r2SCAN+SOC run on ZnIr3V2 [P4/mmm, #123], (110) slab, 7.9 Å film finished: surface formation energy = 2.80 J m⁻²
HSE03 run on FeMn5Ge3 [P63/mcm, #193], Co_Mn center (11-fold site), 1 in 20 finished: density of states N(E) averaged over approximately EF ± 0.4 eV = 0.340 states/eV per atom, spin polarization near EF = -45.79 %, total spin magnetic moment of the cell = 74.85 Bohr magnetons, maximum spin magnetic moment on a single atom = 3.606 Bohr magnetons
DFT (r2SCAN) run on Zn2Pd4PtRuSc8 [C2/m, #12] finished: average distance between Ru and its 8 nearest neighbours = 2.797 angstrom, average distance between Pt and its 8 nearest neighbours = 2.835 angstrom
DFT-PBEsol run on scheelite VLuO4, Er_V center, 1 in 8 finished: total spin magnetic moment of the cell = 5 Bohr magnetons, maximum spin magnetic moment on a single atom = 3.098 Bohr magnetons
DFT (r2SCAN) run on monoclinic CaGe2O5, P_Ge center (6-fold site), 1 in 8 (remark: doubtful: the cells may differ in a second way, such as a distortion that only some of them made, so their differences needn't come from the stated change) finished: computed widest gap in the density of states around EF = 3.129 eV
r2SCAN+D3(BJ) run on ICl [Cmcm, #63], Br_I center, 1 in 16 finished: unit cell dimension a = 6.825 angstrom, lattice parameter b = 4.889 angstrom, c = 8.242 angstrom, mean dopant–neighbour distance over the 2 closest atoms = 2.416 angstrom, per-atom volume change ΔV/V0 = -0.883 %
DFT-PBEsol run on PdF4, (100) film, about 12 Å thick finished: unit cell dimension a = 5.949 angstrom, lattice parameter b = 9.313 angstrom, average nearest-neighbor distance = 1.884 angstrom, distance between the outermost atomic planes = 11.44 angstrom
hybrid DFT (HSE06) run on Ga3N2P [Imm2, #44], (100) slab, 5.1 Å film finished: ionization energy = 5.93 eV